orthorhombic Ti₅Pt₆Zn [Immm] by r²SCAN -> main component V_zz of the EFG tensor at Zn -0.83 ×10²¹ V/m², asymmetry parameter η of the Zn EFG tensor 0.90, size of the Zn NMR quadrupolar coupling C_Q 2.46 MHz, highest zero-field quadrupole resonance frequency of the Zn nuclei 0.661 MHz
tetragonal Fr₃GeF₇ [P4/mbm] by r²SCAN -> main component V_zz of the EFG tensor at Ge -0.52 ×10²¹ V/m², asymmetry parameter η of the Ge EFG tensor 0.91, size of the Ge NMR quadrupolar coupling C_Q 2.44 MHz, highest zero-field quadrupole resonance frequency of the Ge nuclei 0.379 MHz
ScMgZn2 [Cmcm] by r²SCAN -> main component V_zz of the EFG tensor at Sc -1.77 ×10²¹ V/m², asymmetry parameter η of the Sc EFG tensor 0.55, size of the Sc NMR quadrupolar coupling C_Q 9.43 MHz, highest zero-field quadrupole resonance frequency of the Sc nuclei 1.96 MHz, main component V_zz of the EFG tensor at Mg 1.07 ×10²¹ V/m², asymmetry parameter η of the Mg EFG tensor 0.28
monoclinic Fe₂PtCl₈ [C2/m] by r²SCAN+U+rVV10 -> main component V_zz of the EFG tensor at Fe 8.85 ×10²¹ V/m², asymmetry parameter η of the Fe EFG tensor 0.77
tetragonal ScCo₂NiC [P4/mmm] by r²SCAN -> main component V_zz of the EFG tensor at C -0.09 ×10²¹ V/m², asymmetry parameter η of the C EFG tensor 0.00
orthorhombic K₂NaGaAs₂ [Ibam] by r²SCAN+rVV10 -> main component V_zz of the EFG tensor at K -1.55 ×10²¹ V/m², asymmetry parameter η of the K EFG tensor 0.04, size of the K NMR quadrupolar coupling C_Q 2.25 MHz, highest zero-field quadrupole resonance frequency of the K nuclei 1.13 MHz, main component V_zz of the EFG tensor at Na 1.05 ×10²¹ V/m², asymmetry parameter η of the Na EFG tensor 0.24
cubic Sc₄IrAg [F4̄3m] by r²SCAN -> main component V_zz of the EFG tensor at Ag -3.08 ×10²¹ V/m², asymmetry parameter η of the Ag EFG tensor 0.00
rhombohedral Sc₂MgO [R3m] by r²SCAN -> main component V_zz of the EFG tensor at Mg -1.82 ×10²¹ V/m², asymmetry parameter η of the Mg EFG tensor 0.00, size of the Mg NMR quadrupolar coupling C_Q 8.76 MHz, highest zero-field quadrupole resonance frequency of the Mg nuclei 2.63 MHz, main component V_zz of the EFG tensor at O -1.10 ×10²¹ V/m², asymmetry parameter η of the O EFG tensor 0.00
Cu2MgAsSe4 [I-42m] by r²SCAN -> main component V_zz of the EFG tensor at Cu -1.60 ×10²¹ V/m², asymmetry parameter η of the Cu EFG tensor 0.00, size of the Cu NMR quadrupolar coupling C_Q 8.49 MHz, highest zero-field quadrupole resonance frequency of the Cu nuclei 4.24 MHz, main component V_zz of the EFG tensor at Mg -0.01 ×10²¹ V/m², main component V_zz of the EFG tensor at As 2.21 ×10²¹ V/m²
monoclinic La₄SbAsS₂ [P2/m] by r²SCAN+rVV10 -> main component V_zz of the EFG tensor at Sb 1.72 ×10²¹ V/m², asymmetry parameter η of the Sb EFG tensor 0.60, size of the Sb NMR quadrupolar coupling C_Q 22.6 MHz, highest zero-field quadrupole resonance frequency of the Sb nuclei 6.39 MHz, main component V_zz of the EFG tensor at As 1.20 ×10²¹ V/m², asymmetry parameter η of the As EFG tensor 0.10
tetragonal Y₂NbFeSi₂ [P4̄m2] by r²SCAN -> main component V_zz of the EFG tensor at Y -1.59 ×10²¹ V/m², asymmetry parameter η of the Y EFG tensor 0.48, main component V_zz of the EFG tensor at Nb -2.17 ×10²¹ V/m², asymmetry parameter η of the Nb EFG tensor 0.00, size of the Nb NMR quadrupolar coupling C_Q 16.8 MHz, highest zero-field quadrupole resonance frequency of the Nb nuclei 2.80 MHz
tetragonal SrMnFeAs₂ [I4̄m2] by r²SCAN -> main component V_zz of the EFG tensor at Sr 2.40 ×10²¹ V/m², asymmetry parameter η of the Sr EFG tensor 0.20, size of the Sr NMR quadrupolar coupling C_Q 17.7 MHz, highest zero-field quadrupole resonance frequency of the Sr nuclei 2.94 MHz, main component V_zz of the EFG tensor at Mn 3.47 ×10²¹ V/m², asymmetry parameter η of the Mn EFG tensor 0.10
orthorhombic CaMgIn₄ [Immm] by r²SCAN -> main component V_zz of the EFG tensor at Ca 0.79 ×10²¹ V/m², asymmetry parameter η of the Ca EFG tensor 0.50, size of the Ca NMR quadrupolar coupling C_Q 0.783 MHz, highest zero-field quadrupole resonance frequency of the Ca nuclei 0.163 MHz, main component V_zz of the EFG tensor at Mg 1.03 ×10²¹ V/m², asymmetry parameter η of the Mg EFG tensor 0.85
cubic K₃MoF₆ [Fm3̄m] by r²SCAN+U -> main component V_zz of the EFG tensor at Mo 0.00 ×10²¹ V/m², main component V_zz of the EFG tensor at F 5.42 ×10²¹ V/m², asymmetry parameter η of the F EFG tensor 0.00
orthorhombic RbSnH₃ [Pnma] by r²SCAN -> main component V_zz of the EFG tensor at Rb -0.95 ×10²¹ V/m², asymmetry parameter η of the Rb EFG tensor 0.39, size of the Rb NMR quadrupolar coupling C_Q 3.08 MHz, highest zero-field quadrupole resonance frequency of the Rb nuclei 1.58 MHz, main component V_zz of the EFG tensor at Sn -24.1 ×10²¹ V/m², asymmetry parameter η of the Sn EFG tensor 0.07
monoclinic PbMn₂I₈ [C2/m] by r²SCAN+U+rVV10 -> main component V_zz of the EFG tensor at Pb 14.4 ×10²¹ V/m², asymmetry parameter η of the Pb EFG tensor 0.17, main component V_zz of the EFG tensor at Mn 6.04 ×10²¹ V/m², asymmetry parameter η of the Mn EFG tensor 0.05, size of the Mn NMR quadrupolar coupling C_Q 48.2 MHz, highest zero-field quadrupole resonance frequency of the Mn nuclei 14.5 MHz
tetragonal TiMnRu₂ [P4/mmm] by r²SCAN -> main component V_zz of the EFG tensor at Ti 0.04 ×10²¹ V/m², main component V_zz of the EFG tensor at Mn -0.71 ×10²¹ V/m², asymmetry parameter η of the Mn EFG tensor 0.07, size of the Mn NMR quadrupolar coupling C_Q 5.67 MHz, highest zero-field quadrupole resonance frequency of the Mn nuclei 1.70 MHz, main component V_zz of the EFG tensor at Ru 1.32 ×10²¹ V/m²
tetragonal TiNb₇ [I4/mmm] by r²SCAN -> main component V_zz of the EFG tensor at Ti 0.17 ×10²¹ V/m², asymmetry parameter η of the Ti EFG tensor 0.00, size of the Ti NMR quadrupolar coupling C_Q 1.00 MHz, highest zero-field quadrupole resonance frequency of the Ti nuclei 0.214 MHz
tetragonal Ba₂BrCl₃ [P4̄m2] by r²SCAN+rVV10 -> main component V_zz of the EFG tensor at Ba -0.77 ×10²¹ V/m², asymmetry parameter η of the Ba EFG tensor 0.96, size of the Ba NMR quadrupolar coupling C_Q 4.38 MHz, highest zero-field quadrupole resonance frequency of the Ba nuclei 2.50 MHz, main component V_zz of the EFG tensor at Br 0.80 ×10²¹ V/m², asymmetry parameter η of the Br EFG tensor 0.00
cubic CuCo₅S₈ [F4̄3m] by r²SCAN -> main component V_zz of the EFG tensor at Cu 0.00 ×10²¹ V/m²
triclinic C₁₂H₁₁BrN₂O [P1̄] by r²SCAN+rVV10 -> main component V_zz of the EFG tensor at O 17.2 ×10²¹ V/m², asymmetry parameter η of the O EFG tensor 0.40, size of the O NMR quadrupolar coupling C_Q 10.7 MHz, highest zero-field quadrupole resonance frequency of the O nuclei 3.10 MHz, main component V_zz of the EFG tensor at Br 71.3 ×10²¹ V/m², asymmetry parameter η of the Br EFG tensor 0.13
monoclinic HfTi₂Fe₄As₄ [Pm] by r²SCAN -> main component V_zz of the EFG tensor at Hf -9.26 ×10²¹ V/m², asymmetry parameter η of the Hf EFG tensor 0.81, size of the Hf NMR quadrupolar coupling C_Q 754 MHz, highest zero-field quadrupole resonance frequency of the Hf nuclei 150 MHz
orthorhombic YAsSe [Pnma] by r²SCAN -> main component V_zz of the EFG tensor at Se -4.13 ×10²¹ V/m², asymmetry parameter η of the Se EFG tensor 0.33
tetragonal TaRh₃Zn₂ [P4/mmm] by r²SCAN -> main component V_zz of the EFG tensor at Ta 11.1 ×10²¹ V/m², asymmetry parameter η of the Ta EFG tensor 0.00, size of the Ta NMR quadrupolar coupling C_Q 847 MHz, highest zero-field quadrupole resonance frequency of the Ta nuclei 182 MHz, main component V_zz of the EFG tensor at Zn -0.34 ×10²¹ V/m², asymmetry parameter η of the Zn EFG tensor 0.00